| compound | space group | case | measured | method | result |
|---|---|---|---|---|---|
| Ca2BiO2(AsO4) | Cmc21 | (130) surface | - | r2SCAN+rVV10 | γ$_{surf}$ 0.8 J m-2 |
| HgBiAs | P3m1 | - | - | r2SCAN+rVV10 | atomic volume 27 Å³/atom |
| La$_6$CoIn$_2$ | C2/m | - | - | r2SCAN+DMFT at 600 K with a fixed double counting, paramagnetic | gap in the paramagnetic DMFT spectral function 0.0 eV; DMFT mass enhancement 1.01; DMFT Sommerfeld coefficient per mole of formula units 16.1 mJ/(mol K²); DMFT instantaneous local magnetic moment 1.372 μ_B; DMFT persistent local moment 0.02 μ_B |
| Fe3Zn4 | P63/m | - | - | r2SCAN+DMFT at 600 K with a fixed double counting, paramagnetic | gap in the paramagnetic DMFT spectral function 0.0 eV; highest DMFT-calculated instantaneous local moment along the quantization axis 2.19 μ_B; maximum persistent local moment μ$_{loc}$ (one Cartesian component, paramagnetic DMFT) 1.60 μ_B |
| TiVO4 | P-1 | - | - | r2SCAN+U | density 4.47 g/cc |
| ordered Rb$_{0.5}$Li$_{0.5}$Cl | Cmcm | - | - | r²SCAN | density 2.53 g/cc; decomposition energy ΔE$_d$ (compound minus competing phases) -4 meV/atom; cohesive energy E$_c$ 3.39 eV/atom |
| rock-salt BaTe (100) | - | - | BaTe (cubic, Fm-3m): ionisation energy = 4.8 eV (298 K, photoelectric threshold) | r²SCAN | ionisation energy 4.5 eV |
| Pd$_5$HgSe | P4/mmm | - | - | derived from ABINIT (r2SCAN) and from the RPA on formation and cohesion (on r2SCAN's orbitals) | RPA correction to the DFT formation energy -0.019 eV/atom |
| Ti$_2$NbSi (110) | P4$_2$/n | - | - | PBEsol | γ$_{surf}$ 2.2 J m-2 |
| Ti$_3$NbAl$_2$ | P-3m1 | - | - | r²SCAN | shear modulus 68 GPa; Young modulus 174 GPa |
| FeIrO$_4$ | I4$_1$md | - | - | r2SCAN+U | stabilization energy of the most stable spin configuration found, collinear or not, relative to the trial's own configuration 0.0 meV per magnetic atom; energy lowering due to spin noncollinearity with the structure frozen 0.0 meV per magnetic atom; energy lowering from the most stable collinear to a non-collinear spin structure 0.0 meV per magnetic atom; energy lowering from the most stable planar or collinear to a non-coplanar spin structure 0.0 meV per magnetic atom; stabilization energy of the lowest collinear or noncollinear state relative to the ferromagnet 44 meV per magnetic atom; net magnetization after relaxing the spin orientations 0.00 T |
| SiTeS | P2$_1$/c | - | - | derived from our DFT code (r2SCAN) and from diffusion Monte Carlo on cohesion (with LDA's fixed nodes) | cohesive energy density (CED) from diffusion quantum Monte Carlo 0.120 eV/Å³ |
| Y$_3$Pd (010) | Pnma | - | - | r²SCAN | γ$_{surf}$ 1.1 J m-2 |
| RbAlP | P-3m1 | - | - | HSE06 | calculated electronic band gap 0.0 eV |
| Li$_4$Ni$_3$Mn$_3$O$_{12}$ | P-1 | - | - | r2SCAN+U | heat of formation -1.8 eV/atom |
| FeIn(BO$_3$)$_2$ (10-14) | R-3 | - | - | r2SCAN+U | γ$_{surf}$ 0.9 J m-2 |
| AgCuGa2Te2Se2 | C2 | (20-1) surface | - | r2SCAN+rVV10 | γ$_{surf}$ 0.4 J m-2 |
| B2 ScAl | Pm-3m | - | - | r²SCAN | shear modulus 47 GPa; Young modulus 118 GPa |
| Si$_3$As$_4$ | I-42m | - | - | r²SCAN | heat of formation -0.1 eV/atom |
| Ca$_4$CdO$_5$ | C2/m | - | - | r²SCAN | density 4.31 g/cc; decomposition energy ΔE$_d$ (compound minus competing phases) 0 meV/atom; cohesive energy E$_c$ 5.20 eV/atom |
| ordered Ta$_{0.5}$Nb$_{0.5}$O$_2$ | P2$_1$ | - | - | r²SCAN | atomic volume 12 Å³/atom |
| Ca$_5$Al$_2$ (01-12) | R-3m | - | - | r²SCAN | γ$_{surf}$ 0.6 J m-2 |
| L10 CoPt | - | - | - | r²SCAN | heat of formation -0.1 eV/atom |
| Zr$_2$S$_3$ | C2/m | - | Zr2S3 (cubic): density = 4.29 g/cm³ (theoretical density) | PBEsol | density 4.71 g/cc; decomposition energy ΔE$_d$ (compound minus competing phases) -18 meV/atom; N(E$_F$) 0.44 per eV per atom |